With ωB97M-V//ωB97X-D3(BJ), we obtain for the gas-phase dissociative ionization e⁻ + Ga(OH)2 → Ga(OH)⁺ + OH + 2 e⁻ (remark: not checked against measurements) a 0 K thermochemical limit for the reaction of 11.68 eV.

Calculations on P on Ge's site next to Si on Ge's site in diamond-cubic Ge [Fd-3m] (at the measured lattice, charge +1, atom: Si with 1 P at 2.35 Å and 3 Ge at 2.42 Å, part of the defect) with PBEsol ΔSCF on r2SCAN geometries (remark: such values missed their lab check; one k-point can split like atoms by about 0.3 eV; the frozen core may make Si's shifts 10 to 20% too large) yield a Si 2p XPS chemical shift vs. Si on the Ge site (q = 0) of 0.60 eV.

With RPBE on r2SCAN geometries, we obtain for the recoil ejection of F from the surface of Si(100)-2×1 passivated with one OH/H pair per dimer, OH aligned along one side of the row, after OH-to-F exchange at 2.5 nm⁻² (primary knock-on atom F, 0.60 Å deeper than the outermost atom, 1 F–Si bond to the slab, directed along the normal toward vacuum, 1.18 nm² cell, 0 K) (remark: the same calculation in r2SCAN missed its lab check on differences between elements' cohesive energies) an unrelaxed removal energy of neutral F (all atoms fixed) of 5.57 eV.

With r2SCAN, we obtain for a vacancy–H defect pair (V_Ga–H_i) in GaN (charge -2, Cs symmetry, local vibrational mode: the 4th highest of 4, mostly of atoms other than the defect's H, in a phonon gap) a modal KE fraction (N neighbour, 1.03 Å from defect H) of 0.70 and a proportion of the vibrational mode's kinetic energy localised on the hydrogen of the defect of 0.05.

Calculations on an O atom (bonded to 1 In and 3 Zn; 3.37 Å from the defect) at an O vacancy holding one H (charge +1; as H on metal; the missing O was bonded to 3 In; nearest metals In at 1.9 Å, In at 2.1 Å, In at 2.1 Å, Zn at 3.2 Å and Zn at 3.4 Å) in a-InGaZnO4 at a low density of 4.75 g/cm³ with r2SCAN (remark: such values missed their lab check; a learned potential made the glass) yield a ¹⁷O quadrupole coupling constant (C_Q) of 3.20 MHz and an asymmetry parameter η of the electric field gradient tensor of 0.29.

Calculations on Al(N(CH3)3)* → Al* + N(CH3)3* on Al/Co-terminated CoAl(110) with harmonic transition-state theory on RPBE//rev-vdW-DF2 yield a base-10 logarithm of the forward reaction rate constant in s⁻¹ at 200 °C of 2.9, a base-10 logarithm of the forward reaction rate constant in s⁻¹ at 300 °C of 4.8, a base-10 logarithm of the forward reaction rate constant in s⁻¹ at 400 °C of 6.1 and a base-10 logarithm of the per-site reverse rate constant in s⁻¹ at 300 °C and unit coverages of 12.1.

With HSE06-D3(BJ)//r2SCAN+rVV10, we obtain for isopropoxodimethylaluminium adsorbed on a full inhibitor layer of (dimethylamino)trimethylsilane (bound by SiMe3(NMe2) + H* → SiC3H9* + C2H7N; 2.8 per nm²), less one molecule per cell, on amorphous SiO2 with 4.1×10¹⁴ OH/cm² (cell footprint 1.45 nm²) (remark: not checked against measurements; one patch of a glass that a learned potential made; the slab has a lower form) an adsorption energy for molecular (undissociated) adsorption, negative if favorable of -1.11 eV.

Calculations on Gd-doped wurtzite GaN with Gd on 8.33% of cation sites ((0001) thin film, +2% epitaxial strain, one Ga44Gd4N48 SQS supercell, lowest unconstrained path found for ferroelectric switching of 48 f.u.) with LDA (remark: not checked against measurements) yield a barrier height for polarization switching of 91.3 meV per formula unit.

With PW6B95-D3(BJ)//ωB97X-D3(BJ), we obtain for the gas-phase abstraction pathway from In(CH3)3 + Cl to In(CH2)(CH3)2 + HCl a 298 K reaction enthalpy of -11.0 kJ/mol.

With vdW-DF2, we obtain for NH2 adsorbed on bare cubic TaN(100), distorted (coverage 0.65 per nm², intact) (remark: the same calculation in r2SCAN+rVV10 missed its lab check; the clean slab has a lower form in this method; the thin slab distorts; the surface is metastable, as it has a lower form) an E_ads (negative for stable adsorption) of -3.38 eV.

With optB88-vdW//rev-vdW-DF2, we obtain for the decomposition of surface-bound SiHF3 to surface-bound SiF3 and hydrogen adatom on Rh(111) (remark: not checked against measurements) a surface reaction energy ΔE, each adsorbate in its own cell of -1.24 eV.

With r2SCAN+rVV10, we obtain for polar orthorhombic (Pca21) Hf0.5Zr0.5O2 with La on 6.25% of the cation sites, Ge on 3.12% of the cation sites and compensating vacancies on 1.56% of the O sites (stress-free, one quasi-random Zr15Hf14La2GeO63 cell, single domain, axis 1 the long one and 3 along the polarization as counted from fluorite) (remark: not checked against measurements) a stiffness coefficient C44 of 79 GPa, a stiffness coefficient C55 of 73 GPa and a stiffness coefficient C66 of 106 GPa.

Calculations on electron ionization of gaseous SiH3SiH with neutral loss of SiH to leave SiH3⁺ and 2 free electrons with B2GP-PLYP-D3(BJ)//ωB97X-D3(BJ) (remark: not checked against measurements) yield a 0 K thermochemical limit for the reaction of 10.58 eV.

With RPBE, we obtain for interstitial O at the Σ3 (111)[1-10] symmetric tilt grain boundary in CsCl-type RuAl (one solute atom per 0.62 nm²) (remark: not checked against measurements; the fracture surfaces are metastable) an effect of solute on work of separation, per solute atom, Rice-Wang (positive = cohesion-enhancing, negative = embrittling), ground-state solute site on either fracture surface of -1.44 eV.

Calculations on the reaction Mo(CO)6 → Mo(CO)5* + CO* at a full inhibitor layer of butylphosphonic acid (bound by BuPO3H2 → PC4H10O3* + ½ H2; 5.9 per nm²) on bare Mo(110) (1.54 nm² cell) with rev-vdW-DF2//r2SCAN+rVV10 (remark: not checked against measurements; a surface atom is drawn up, over an unknown barrier; from a constrained structure, not a true saddle; the inhibitors move aside, over an unknown barrier) yield an energy of the transition state with respect to the separated reactants of 7.46 eV and a TS energy on the inhibited surface relative to that on the uninhibited surface, each at its best site of 12.08 eV.

Calculations on a Cl atom (bonded to Ga, and to Ru of the surface; one of 3 alike) of intact adsorbed GaCl3 on Ru(0001) (clean surface) (adsorption density 0.99 nm⁻²) with r2SCAN+rVV10 (remark: at best metastable, as a reacted form is lower) yield an internuclear distance of the chlorine-gallium bond of 2.25 Å, an interatomic distance of the Cl-Ru bond (adsorbate to substrate) of 2.63 Å and a vertical offset Δz from the highest non-H atom of the pre-adsorption surface of 2.6 Å.